Computed values

## Sn2GeSi3C2 (space group Pmm2)
LAK results
remark: doubtful: it includes the strain energy of another functional's geometry
energy of mixing from Ge3Si3C2 and Sn3Si3C2 in the Pmm2 structure: 99.20 meV/atom

## Al₂CuCo₃ (110) (space group P4mm), 5.9 Å film
HSE06 results
work function: 4.46 eV